First-principles data

r²SCAN ΔSCF on r²SCAN+rVV10 geometries predicts that a surface Au atom (bonded to 9 Au, and to Mo of the adsorbate; level with the adsorbate-free surface's top heavy atom; Au-Au 2.78 to 2.98 Å, Au-adsorbate Mo 2.64 Å) beside the adsorbed product of the step MoCl5 → MoCl4* + Cl* on clean (111) surface of gold (coverage = 0.86/nm2) (remark: its lab check passed, but had no case like this; the real surface's full reconstruction is left out; the product may have lower forms) has a core-level Au 4f7/2 binding energy (from the Fermi level, calibrated to one measured line) of 84.01 eV, a core-level Au 4f7/2 binding-energy shift (relative to the substrate's own line) of 0.07 eV, an initial-state part of the Au 4f7/2 shift (relative to the substrate's own line) of 0.25 eV and a final-state (screening) part of the Au 4f7/2 shift (relative to the substrate's own line) of -0.18 eV.